Computed values

Calculations on a sheet of TaWSe4 in C2/m (2 layers) with PBE+D3(BJ) yield a cleaving energy of 0.6 J/m². With DFT-r2SCAN, we obtain for Se substituting for F (next to 2 Cs and 4 Rb) in Cs2RbF3 in Fmmm (under -1.2% of biaxial strain in the (110) plane ({100} on the underlying cubic axes), 1 in 15) a net spin magnetisation per cell of 1 Bohr magnetons and a highest spin magnetic moment among all atomic sites of 0.722 Bohr magnetons. Calculations on a Li-on-Pt substitution (next to 5 Al, 3 Cu and 3 Pt) in Pt2CuAl2 in P3m1, no. 156 (1 in 12) with DFT (LDA) (remark: doubtful: it includes the strain energy of another functional's geometry) yield an energy of substitution of 1.1 eV. With DFT-r2SCAN, we obtain for In2AlGa5As8 in Cm an atomic volume of 24 Å³ per atom. Experimentally, SiO2 (phase not stated) has a mean surface energy of 0.287 J/m². Calculations on the (100) face of silica in P21, no. 4 (13.1 Å film) with DFT-PBE yield a surface energy per unit area of 1.7 J/m². With SCAN, we obtain for the (10-10) face of Fe2P-type Pt2Ge in P-62m, no. 189 (5.9 Å film) a calculated band gap Eg of 0.0 eV. Calculations on ThNi2 in Fd-3m, no. 227 with DFT-r2SCAN yield a lattice parameter a of 7.275 Å. Calculations on the (110) face of NaAuPb in Fmmm, no. 69 (9.8 Å film) with DFT-PBEsol yield a density of states within about 0.2 eV of the Fermi energy of 0.305 states/eV per atom. With DFT (LDA), we obtain for an Al-on-Mo substitution in ordered W0.5Mo0.5STe in Cm, no. 8 (1 in 6) (remark: doubtful: it includes the strain energy of another functional's geometry) an energy of substitution of 2.5 eV. With DFT-PBEsol, we obtain for the (110) surface of Li4BaN2 in I41/amd (6.8 Å film) (remark: doubtful: it includes the strain energy of another functional's geometry) a surface energy per unit area of 1.2 J/m². Calculations on a Pt-on-Rh substitution in Ru4Rh in P63/mmc, no. 194 (25% Pt) with DFT-PBE yield a density of states within about 0.4 eV of the Fermi energy of 0.981 states/eV per atom. Calculations on a neutral missing Hf atom (site 1 of 2) in ordered Hf0.75Zr0.25N in Cm, no. 8 (40-atom cell, from the pure elements) with DFT-r2SCAN (remark: doubtful: it includes the strain energy of another functional's geometry) yield a formation enthalpy of 3.7 eV. With rev-vdW-DF2, we obtain for TaMo2CrN4 in P3m1, no. 156 (remark: doubtful: a missing or small moment may come from starting with too little spin, or none) a density of states within about 0.4 eV of the Fermi energy of 0.430 states/eV per atom. Calculations on the (0001) face of Pt2Si3 in P63/mmc, no. 194 (12.1 Å film) with DFT (LDA) yield a work function φ of 4.5 eV. With r²SCAN+rVV10, we obtain for a sheet of germanium monoxide in P4/nmm, no. 129 (5 layers) an EA of 3.9 eV. With DFT (LDA), we obtain for the (001) surface of In in I-43d (5.6 Å film) a density of states within about 0.2 eV of the Fermi energy of 0.470 states/eV per atom.